r²SCAN predicts that BaZnP2O7 [P-1, no. 2] (at 600 K) has a size of cubic forces relative to harmonic forces in per cent for classical thermal motion of 19, a percentage contribution of four-phonon processes to the scattering of heat-carrying phonons of 27 and a 100 × κ_C/(κ_P + κ_C) of 40.
r2SCAN+U predicts that Ba3Cr2MoO9 [P63/mmc] (at 600 K) has a size of cubic forces relative to harmonic forces in per cent for classical thermal motion of 22, a percentage contribution of four-phonon processes to the scattering of heat-carrying phonons of 9 and a 100 × κ_C/(κ_P + κ_C) of 16.
r2SCAN+U gives SrFe3O(PO4)3 [P2_1/m, no. 11] (at 600 K) a size of cubic forces relative to harmonic forces in per cent for classical thermal motion of 19, a percentage contribution of four-phonon processes to the scattering of heat-carrying phonons of 27 and a 100 × κ_C/(κ_P + κ_C) of 48.
r2SCAN+U gives La2CoInO6 [P2_1/c, no. 14] (at 600 K) a size of cubic forces relative to harmonic forces in per cent for classical thermal motion of 21, a percentage contribution of four-phonon processes to the scattering of heat-carrying phonons of 11 and a 100 × κ_C/(κ_P + κ_C) of 25.
r²SCAN predicts that Cr2S3 [P21/m] (at 300 K) has a size of cubic forces relative to harmonic forces in per cent for classical thermal motion of 16, a percentage contribution of four-phonon processes to the scattering of heat-carrying phonons of 3 and a 100 × κ_C/(κ_P + κ_C) of 1.
r2SCAN+rVV10 gives Mg2SeBr2 [R-3m] (at 300 K) a size of cubic forces relative to harmonic forces in per cent for classical thermal motion of 22, a percentage contribution of four-phonon processes to the scattering of heat-carrying phonons of 7 and a 100 × κ_C/(κ_P + κ_C) of 4.
r²SCAN predicts that Li3GdP2 [P-3m1] (at 600 K) has a size of cubic forces relative to harmonic forces in per cent for classical thermal motion of 26, a percentage contribution of four-phonon processes to the scattering of heat-carrying phonons of 14 and a 100 × κ_C/(κ_P + κ_C) of 18.
r²SCAN predicts that Cu2MnSiS4 [I-42m, no. 121] (at 600 K) has a size of cubic forces relative to harmonic forces in per cent for classical thermal motion of 28, a percentage contribution of four-phonon processes to the scattering of heat-carrying phonons of 25 and a 100 × κ_C/(κ_P + κ_C) of 9.